Compound & Space group & Case & Theory & Result \\
\hline
orthorhombic PbAl$_5$Ni$_6$ & Cmmm & - & MACE-MPA-0 (machine-learned potential) & isotropic shear modulus μ (Hill approximation) 39.23 GPa; Hill-averaged Young's modulus 107.8 GPa; ν (Hill average) 0.374; speed of sound (longitudinal, polycrystalline) 5.129 km/s; polycrystalline transverse sound velocity 2.303 km/s; elastic Debye temperature θ$_D$ 329.0 K \\
monoclinic Nb$_2$W$_2$C$_3$ & C2/m & - & PET-MAD-S 1.6 (machine-learned potential) & isotropic shear modulus μ (Hill approximation) 130.6 GPa; Hill-averaged Young's modulus 337.5 GPa; ν (Hill average) 0.292; speed of sound (longitudinal, polycrystalline) 6.128 km/s; polycrystalline transverse sound velocity 3.323 km/s; elastic Debye temperature θ$_D$ 484.6 K \\
Zr6GeSb2 & P-62m & P-62m order with 42% unlike pairs & PET-MAD-S 1.6 (machine-learned potential) & isotropic shear modulus μ (Hill approximation) 46.29 GPa; Hill-averaged Young's modulus 122.4 GPa; C$_{11}$ 177.3 GPa; C$_{12}$ 81.17 GPa; C$_{13}$ 94.10 GPa; C$_{33}$ 144.3 GPa \\
orthorhombic NiIrLaCa & Amm2 & - & PET-OMat-S (machine-learned potential) & isotropic shear modulus μ (Hill approximation) 25.96 GPa; Hill-averaged Young's modulus 66.90 GPa; ν (Hill average) 0.289; speed of sound (longitudinal, polycrystalline) 3.373 km/s; polycrystalline transverse sound velocity 1.838 km/s; elastic Debye temperature θ$_D$ 213.9 K \\